Simulation summary

According to r²SCAN+rVV10, one HF molecule in GeSe2 (amorphous) (transition state with closest guest–host pair H···Se at 2.36 Å, in one cell's bottleneck centred 2.47 Å from the nearest atom of the glass without the guest) (remark: a learned potential made the glass; what the saddle joins is unconfirmed; the top is approximate, as no saddle converged) has a harmonic wavenumber ν̃ of the highest-frequency guest mode in a rigid glass matrix of 3620 cm^-1, a 2nd highest harmonic frequency of the guest (host atoms fixed) of 510 cm^-1, a 3rd largest harmonic wavenumber of the guest species with the host immobilized of 280 cm^-1, a 4th highest harmonic vibrational wavenumber of the guest in the rigid glass of 170 cm^-1 and a 5th highest harmonic vibrational wavenumber of the guest in the rigid glass of 120 cm^-1. According to r²SCAN+rVV10, one NH3 molecule in Si32C16O48H32 model of organosilicate glass (SiCOH) in which one bridge in four is CH2 (at one cell's bottleneck, in a ring of 10 Si, 3 C and 7 O atoms, centred 2.07 Å from the nearest atom of the undisturbed glass, closest contact H to O 1.94 Å, at the transition state) (remark: the glass is a bond-switching model) has a 7th highest harmonic vibrational wavenumber of the guest in the rigid glass of 390 cm^-1, a 8th highest harmonic vibrational wavenumber of the guest in the rigid glass of 320 cm^-1, a 9th highest harmonic vibrational wavenumber of the guest in the rigid glass of 270 cm^-1, a 10th highest harmonic vibrational wavenumber of the guest in the rigid glass of 220 cm^-1 and a 11th highest harmonic vibrational wavenumber of the guest in the rigid glass of 140 cm^-1. According to r²SCAN+rVV10, one Ar atom in amorphous InGaZnO4 (at one cell's bottleneck, in a ring of 3 Ga, 1 In, 1 Zn and 5 O atoms, centred 1.09 Å from the nearest atom of the undisturbed glass, closest contact Ar to O 2.53 Å, at the transition state) (remark: a learned potential made the glass; bonds of the glass change; a lower path may be missing; the top is approximate, as no saddle converged) has a harmonic wavenumber ν̃ of the highest-frequency guest mode in a rigid glass matrix of 280 cm^-1 and a 2nd highest harmonic frequency of the guest (host atoms fixed) of 210 cm^-1. At the r²SCAN+rVV10 level, one Ne atom in Ga2O3 (amorphous) (static structure, most stable location in one simulation box, center-to-nearest-atom distance in undisturbed glass: 2.41 Å, shortest contact: Ne···O 2.54 Å) (remark: a learned potential made the glass) shows a harmonic wavenumber ν̃ of the highest-frequency guest mode in a rigid glass matrix of 200 cm^-1, a 2nd highest harmonic frequency of the guest (host atoms fixed) of 150 cm^-1 and a 3rd largest harmonic wavenumber of the guest species with the host immobilized of 130 cm^-1. According to r²SCAN+rVV10, one H2 molecule in amorphous Y2O3 (at one cell's lowest site, centred 2.44 Å from the nearest atom of the undisturbed glass, closest contact H to O 2.10 Å, at rest) (remark: a learned potential made the glass; for the intact gas, which may also react with the glass) has a harmonic wavenumber ν̃ of the highest-frequency guest mode in a rigid glass matrix of 3950 cm^-1, a 2nd highest harmonic frequency of the guest (host atoms fixed) of 930 cm^-1, a 3rd largest harmonic wavenumber of the guest species with the host immobilized of 660 cm^-1, a 4th highest harmonic vibrational wavenumber of the guest in the rigid glass of 470 cm^-1, a 5th highest harmonic vibrational wavenumber of the guest in the rigid glass of 390 cm^-1 and a 6th highest harmonic vibrational wavenumber of the guest in the rigid glass of 230 cm^-1. According to r²SCAN+rVV10, one Ne atom in GeS2 (amorphous) (static structure, most stable location in one simulation box, center-to-nearest-atom distance in undisturbed glass: 3.33 Å, shortest contact: Ne···S 3.34 Å) (remark: a learned potential made the glass) has a harmonic wavenumber ν̃ of the highest-frequency guest mode in a rigid glass matrix of 70 cm^-1, a 2nd highest harmonic frequency of the guest (host atoms fixed) of 30 cm^-1 and a 3rd largest harmonic wavenumber of the guest species with the host immobilized of 30 cm^-1. According to r²SCAN+rVV10, one triplet O2 molecule in ZrO2 (amorphous) (at one cell's bottleneck, in a ring of 4 Zr and 4 O atoms, centred 1.69 Å from the nearest atom of the undisturbed glass, closest contact O to O 2.18 Å, at the transition state) (remark: a learned potential made the glass; bonds of the glass change; the search can miss sites where the gas takes an electron or reacts; for the intact gas, which may also react with the glass; the gas is partly an ion, which semilocal DFT favours; some of the gas's spin passes to the glass; a lower path may be missing) has a harmonic wavenumber ν̃ of the highest-frequency guest mode in a rigid glass matrix of 1030 cm^-1, a 2nd highest harmonic frequency of the guest (host atoms fixed) of 490 cm^-1, a 3rd largest harmonic wavenumber of the guest species with the host immobilized of 410 cm^-1, a 4th highest harmonic vibrational wavenumber of the guest in the rigid glass of 370 cm^-1 and a 5th highest harmonic vibrational wavenumber of the guest in the rigid glass of 230 cm^-1. At the r²SCAN+rVV10 level, one Ne atom in Zr2Al2O7 (amorphous) (at one cell's bottleneck, in a ring of 2 Al, 3 Zr and 5 O atoms, centred 1.5 Å from the nearest atom of the undisturbed glass, closest contact Ne to O 2.22 Å, at the transition state) (remark: a learned potential made the glass; bonds of the glass change) shows a harmonic wavenumber ν̃ of the highest-frequency guest mode in a rigid glass matrix of 420 cm^-1 and a 2nd highest harmonic frequency of the guest (host atoms fixed) of 270 cm^-1. At the r²SCAN+rVV10 level, one Xe atom in non-crystalline SiC hydrogenated to 42 at.% H (cell formula Si40C44H60) (at one cell's bottleneck, in a ring of 9 Si and 9 C atoms, centred 1.31 Å from the nearest atom of the undisturbed glass, closest contact Xe to H 2.27 Å, at the transition state) (remark: the glass is a bond-switching model) shows a harmonic wavenumber ν̃ of the highest-frequency guest mode in a rigid glass matrix of 160 cm^-1 and a 2nd highest harmonic frequency of the guest (host atoms fixed) of 100 cm^-1. According to r²SCAN+rVV10, one CO2 molecule in As2Se3 (amorphous) (transition state with closest guest–host pair C···Se at 2.87 Å, in one cell's bottleneck centred 1.46 Å from the nearest atom of the glass without the guest) (remark: a learned potential made the glass; a lower path may be missing; the top is approximate, as no saddle converged) has a 7th highest harmonic vibrational wavenumber of the guest in the rigid glass of 120 cm^-1 and a 8th highest harmonic vibrational wavenumber of the guest in the rigid glass of 70 cm^-1. According to r²SCAN+rVV10, one NO molecule in porous carbon-doped oxide (SiCOH) with a methyl-to-silicon ratio of 2:3 (Si27C18O45H54 supercell) (transition state with closest guest–host pair O···H at 2.82 Å, in one cell's bottleneck centred 2.87 Å from the nearest atom of the glass without the guest) (remark: the glass is a bond-switching model; the search can miss sites where the gas takes an electron or reacts; a lower path may be missing; the top is approximate, as no saddle converged) has a harmonic wavenumber ν̃ of the highest-frequency guest mode in a rigid glass matrix of 1990 cm^-1, a 2nd highest harmonic frequency of the guest (host atoms fixed) of 50 cm^-1, a 3rd largest harmonic wavenumber of the guest species with the host immobilized of 40 cm^-1 and a 4th highest harmonic vibrational wavenumber of the guest in the rigid glass of 30 cm^-1. According to r²SCAN+rVV10, one H2O molecule in MgAl2O4 (amorphous) (static structure, most stable location in one simulation box, center-to-nearest-atom distance in undisturbed glass: 2.18 Å, shortest contact: H···O 1.65 Å) (remark: a learned potential made the glass; bonds of the glass change; for the intact gas, which may also react with the glass) has a harmonic wavenumber ν̃ of the highest-frequency guest mode in a rigid glass matrix of 3660 cm^-1, a 2nd highest harmonic frequency of the guest (host atoms fixed) of 2980 cm^-1, a 3rd largest harmonic wavenumber of the guest species with the host immobilized of 1620 cm^-1, a 4th highest harmonic vibrational wavenumber of the guest in the rigid glass of 950 cm^-1, a 5th highest harmonic vibrational wavenumber of the guest in the rigid glass of 710 cm^-1 and a 6th highest harmonic vibrational wavenumber of the guest in the rigid glass of 630 cm^-1. At the r²SCAN+rVV10 level, one triplet O2 molecule in Na2Si2O5 (amorphous) (at one cell's bottleneck, in a ring of 1 Na, 5 Si and 6 O atoms, centred 1.99 Å from the nearest atom of the undisturbed glass, closest contact O to Na 2.40 Å, at the transition state) (remark: a learned potential made the glass; bonds of the glass change; the search can miss sites where the gas takes an electron or reacts) shows a harmonic wavenumber ν̃ of the highest-frequency guest mode in a rigid glass matrix of 1510 cm^-1, a 2nd highest harmonic frequency of the guest (host atoms fixed) of 270 cm^-1, a 3rd largest harmonic wavenumber of the guest species with the host immobilized of 260 cm^-1, a 4th highest harmonic vibrational wavenumber of the guest in the rigid glass of 210 cm^-1 and a 5th highest harmonic vibrational wavenumber of the guest in the rigid glass of 180 cm^-1. At the r²SCAN+rVV10 level, one N2 molecule in amorphous WO3 (at one cell's lowest site, centred 2.98 Å from the nearest atom of the undisturbed glass, closest contact N to O 2.84 Å, at rest) (remark: a learned potential made the glass; its cells are open ones, with large voids) shows a harmonic wavenumber ν̃ of the highest-frequency guest mode in a rigid glass matrix of 2500 cm^-1, a 2nd highest harmonic frequency of the guest (host atoms fixed) of 200 cm^-1, a 3rd largest harmonic wavenumber of the guest species with the host immobilized of 110 cm^-1, a 4th highest harmonic vibrational wavenumber of the guest in the rigid glass of 90 cm^-1, a 5th highest harmonic vibrational wavenumber of the guest in the rigid glass of 70 cm^-1 and a 6th highest harmonic vibrational wavenumber of the guest in the rigid glass of 30 cm^-1. According to r²SCAN+rVV10, one He atom in amorphous GeSe (at one cell's lowest site, centred 3.56 Å from the nearest atom of the undisturbed glass, closest contact He to Se 3.56 Å, at rest) (remark: a learned potential made the glass) has a harmonic wavenumber ν̃ of the highest-frequency guest mode in a rigid glass matrix of 110 cm^-1, a 2nd highest harmonic frequency of the guest (host atoms fixed) of 80 cm^-1 and a 3rd largest harmonic wavenumber of the guest species with the host immobilized of 70 cm^-1. At the r²SCAN+rVV10 level, one triplet O2 molecule in amorphous TiO2 (at one cell's bottleneck, in a ring of 4 Ti and 4 O atoms, centred 1.95 Å from the nearest atom of the undisturbed glass, closest contact O to Ti 2.26 Å, at the transition state) (remark: a learned potential made the glass; bonds of the glass change; the search can miss sites where the gas takes an electron or reacts; the gas is partly an ion, which semilocal DFT favours; a lower path may be missing) shows a harmonic wavenumber ν̃ of the highest-frequency guest mode in a rigid glass matrix of 1290 cm^-1, a 2nd highest harmonic frequency of the guest (host atoms fixed) of 350 cm^-1, a 3rd largest harmonic wavenumber of the guest species with the host immobilized of 320 cm^-1, a 4th highest harmonic vibrational wavenumber of the guest in the rigid glass of 280 cm^-1 and a 5th highest harmonic vibrational wavenumber of the guest in the rigid glass of 280 cm^-1.